Calculated properties

Q: What does PBEsol give for monoclinic Ag3CsS2(100) in C2/m (film 21.9 angstroms in thickness)?
A: The specific surface energy is 0.48 J/m2.